First-principles data

| formula | space group | case | functional | remark | ¹⁷⁷Hf principal hyperfine coupling constant (smallest in magnitude) [MHz] | principal component of A(¹⁷⁷Hf) with the second-largest magnitude [MHz] | ¹⁷⁷Hf HFC principal value Aii (greatest in magnitude) [MHz] |
|---|---|---|---|---|---|---|---|
| monoclinic hafnium(IV) oxide | #14 | interstitial F atom adjacent to a Ba atom occupying a Hf lattice site, charge 0, spin 1/2, about C1 symmetry, nucleus: Hf with 7 O at 2.05 to 2.26 Å, 2.23 Å from the atom with the most spin | hybrid DFT (HSE06) | a lower, rearranged state exists; the isotropic part lacks core polarization | -12.0 | -12.7 | -13.7 |